Simulation summary

We ran r²SCAN on MnAl (I41/amd) and found that its Mn 3d orbital occupancy per atom is 5.8, its occupied Mn 3d band center relative to the Fermi level is -2.29 eV, its Al 3p orbital occupancy per atom is 2.5 and its occupied Al 3p band center relative to the Fermi level is -3.54 eV.
When KBrF (I4/mmm) is calculated with r2SCAN+rVV10, the average volume of potassium atoms by Bader partitioning is 19.4 Å^3, the average volume of bromine atoms by Bader partitioning is 32.7 Å^3 and the average volume of fluorine atoms by Bader partitioning is 16.6 Å^3.
When La4Si7 (C2/m) is calculated with r²SCAN, the average Bader charge of La is 1.41 e and the average Bader charge of Si is -0.81 e.
When YRu4Sb12 (Im-3) is calculated with r²SCAN, the electric field gradient asymmetry η at the antimony nucleus is 0.44, the magnitude of the Sb quadrupole coupling constant is 253 MHz and the highest pure quadrupole resonance frequency of antimony is 73.4 MHz.